According to r2SCAN, a neutral Si vacancy in YPd7Si2 [I4/mmm] (30-atom cell) has a mean outward shift of the defect site's first shell of neighbours of -0.030 Å and a largest shift of a host atom of 0.079 Å.

At the r2SCAN level, a neutral Y-on-Mn antisite in YMnCo4 [F-43m] (24-atom cell) shows a mean outward shift of the defect site's first shell of neighbours of 0.075 Å and a largest shift of a host atom of 0.078 Å.

At the PBEsol level, a neutral Sb monovacancy (VSb) (site 1 of 5) in tetragonal In$_6$AsSb$_5$ [No. 99] (24 atoms/cell) shows a mean outward shift of the defect site's first shell of neighbours of -0.104 Å and a largest shift of a host atom of 0.299 Å.

According to r2SCAN, a neutral Te vacancy (3-fold site) in Ga5As3Te3 [Pmm2] (66-atom cell) has a mean outward shift of the defect site's first shell of neighbours of -0.638 Å and a largest shift of a host atom of 0.926 Å.

At the r2SCAN level, a neutral In-on-Al antisite (InAl) (site 4 of 5) in triclinic InAl$_5$P$_2$As$_4$ [No. 1] (24 atoms/cell) shows a mean outward shift of the defect site's first shell of neighbours of 0.126 Å and a largest shift of a host atom of 0.145 Å.

At the r2SCAN level, a neutral Ge-on-W antisite (next to 3 Ge and 7 Si) in W3GeSi5 [Fmm2] (27-atom cell) shows a mean outward shift of the defect site's first shell of neighbours of 0.056 Å and a largest shift of a host atom of 0.084 Å.

At the r2SCAN level, a neutral Hf-on-Nb antisite (HfNb) in trigonal HfTaNb [No. 156] (27 atoms/cell) shows a mean outward shift of the defect site's first shell of neighbours of 0.037 Å and a largest shift of a host atom of 0.182 Å.

According to r2SCAN, a neutral Rb vacancy in Rb2OsF6 [P-3m1] (27-atom cell) has a mean outward shift of the defect site's first shell of neighbours of 0.054 Å and a largest shift of a host atom of 0.113 Å.

At the HSE06 level, a neutral Al monovacancy (VAl) in rhombohedral yttrium orthoaluminate [No. 167] (40 atoms/cell) shows a mean outward shift of the defect site's first shell of neighbours of 0.100 Å and a largest shift of a host atom of 0.467 Å.

At the HSE06 level, a neutral O vacancy (site 1 of 3) in SrSnO3 [P21/m] (30-atom cell) shows a mean outward shift of the defect site's first shell of neighbours of -0.210 Å and a largest shift of a host atom of 0.299 Å.

At the r2SCAN level, a neutral Al monovacancy (VAl) (site 3 of 3) in monoclinic In$_3$Ga$_2$Al$_3$As$_8$ [No. 8] (48 atoms/cell) shows a mean outward shift of the defect site's first shell of neighbours of -0.558 Å and a largest shift of a host atom of 2.094 Å.

According to PBEsol, a neutral Al monovacancy (VAl) (next to 6 Al, 3 Co and 3 Cu) in rhombohedral CoCu$_2$Al$_4$ [No. 166] (28 atoms/cell) has a mean outward shift of the defect site's first shell of neighbours of -0.039 Å and a largest shift of a host atom of 0.192 Å.

According to r2SCAN, a neutral Zn-on-Ni antisite (ZnNi) (site 2 of 2) in rhombohedral Ni$_4$ZnO$_8$ [No. 166] (26 atoms/cell) (remark: not the ground state) has a mean outward shift of the defect site's first shell of neighbours of 0.128 Å and a largest shift of a host atom of 0.173 Å.

At the r2SCAN level, a neutral Pt-on-Ni antisite (PtNi) (next to 4 Ni and 8 Pt) in monoclinic MoPt$_4$Ni$_3$ [No. 12] (32 atoms/cell) shows a mean outward shift of the defect site's first shell of neighbours of 0.034 Å and a largest shift of a host atom of 0.072 Å.

At the r²SCAN+rVV10 level, a neutral S monovacancy (VS) (site 3 of 3) in monoclinic Ge$_8$S$_3$Se$_4$Te [No. 6] (32 atoms/cell) shows a mean outward shift of the defect site's first shell of neighbours of -0.123 Å and a largest shift of a host atom of 0.747 Å.

At the r2SCAN level, a neutral O monovacancy (VO) in beta-platinum dioxide (24 atoms/cell) shows a mean outward shift of the defect site's first shell of neighbours of -0.080 Å and a largest shift of a host atom of 0.085 Å.

According to r2SCAN, a neutral Ga monovacancy (VGa) (next to 4 Au and 6 Cu) in triclinic Au$_3$Cu$_7$Ga$_4$ [No. 2] (28 atoms/cell) has a mean outward shift of the defect site's first shell of neighbours of -0.173 Å and a largest shift of a host atom of 1.222 Å.

According to r2SCAN, a neutral W monovacancy (VW) in trigonal Ta$_4$WC$_2$N$_3$ [No. 156] (40 atoms/cell) has a mean outward shift of the defect site's first shell of neighbours of 0.116 Å and a largest shift of a host atom of 0.169 Å.

According to r2SCAN, a neutral In monovacancy (VIn) (site 2 of 3) in monoclinic Sc$_3$In$_3$Ga$_2$N$_8$ [No. 8] (48 atoms/cell) has a mean outward shift of the defect site's first shell of neighbours of 0.112 Å and a largest shift of a host atom of 0.321 Å.

According to HSE06, a neutral Te-on-Zn antisite (site 3 of 3) in CdZn3S2Te2 [Pm] (32-atom cell) has a mean outward shift of the defect site's first shell of neighbours of 0.257 Å and a largest shift of a host atom of 0.656 Å.

According to PBEsol, a neutral Sr monovacancy (VSr) (site 1 of 2) in rhombohedral KSr$_2$InBr$_6$ [No. 146] (30 atoms/cell) has a mean outward shift of the defect site's first shell of neighbours of 0.246 Å and a largest shift of a host atom of 0.888 Å.

At the r2SCAN level, a neutral Tl vacancy (site 1 of 2) in Tl6SI4 [P4/mnc] (44-atom cell) shows a mean outward shift of the defect site's first shell of neighbours of 0.003 Å and a largest shift of a host atom of 0.269 Å.

At the r2SCAN level, a neutral Au monovacancy (VAu) (13-fold site) in tetragonal Au$_4$Ag$_3$Al [No. 123] (32 atoms/cell) shows a mean outward shift of the defect site's first shell of neighbours of -0.056 Å and a largest shift of a host atom of 0.146 Å.

At the r2SCAN level, a neutral N vacancy (4-fold site) in Al3NP2 [P3m1] (36-atom cell) shows a mean outward shift of the defect site's first shell of neighbours of 0.085 Å and a largest shift of a host atom of 0.408 Å.

According to r2SCAN, a neutral In monovacancy (VIn) (6-fold site) in rhombohedral CdZnIn$_4$O$_8$ [No. 160] (28 atoms/cell) has a mean outward shift of the defect site's first shell of neighbours of 0.182 Å and a largest shift of a host atom of 0.354 Å.

At the r2SCAN level, a neutral Ru-on-Ti antisite (RuTi) (site 1 of 4) in monoclinic Ti$_4$RuNi$_3$Si$_4$ [No. 6] (24 atoms/cell) shows a mean outward shift of the defect site's first shell of neighbours of -0.022 Å and a largest shift of a host atom of 0.079 Å.

At the r2SCAN level, a neutral Sc monovacancy (VSc) (site 1 of 2) in tetragonal MgSc$_4$Cu$_5$ [No. 123] (40 atoms/cell) shows a mean outward shift of the defect site's first shell of neighbours of -0.076 Å and a largest shift of a host atom of 0.580 Å.

At the r2SCAN level, a neutral Al monovacancy (VAl) (next to 8 Al and 4 Ta) in tetragonal Ta$_2$CuAl$_5$ [No. 123] (32 atoms/cell) shows a mean outward shift of the defect site's first shell of neighbours of -0.018 Å and a largest shift of a host atom of 0.037 Å.

At the r2SCAN level, a neutral As-on-Se antisite (AsSe) (site 1 of 2) in orthorhombic Sc$_5$AsSe$_4$ [No. 71] (30 atoms/cell) shows a mean outward shift of the defect site's first shell of neighbours of -0.067 Å and a largest shift of a host atom of 0.088 Å.

At the r2SCAN level, a neutral Ta-on-Ti antisite in TiTaNbRu3 [P4mm] (24-atom cell) shows a mean outward shift of the defect site's first shell of neighbours of 0.012 Å and a largest shift of a host atom of 0.024 Å.

At the PBEsol level, a neutral V vacancy in InVO4 [Pnc2] (24-atom cell) shows a mean outward shift of the defect site's first shell of neighbours of 0.218 Å and a largest shift of a host atom of 0.366 Å.

At the HSE06 level, a neutral Se-on-Zn antisite (SeZn) (site 1 of 5) in rhombohedral Cd$_2$Zn$_5$S$_6$Se [No. 160] (42 atoms/cell) shows a mean outward shift of the defect site's first shell of neighbours of 0.200 Å and a largest shift of a host atom of 0.233 Å.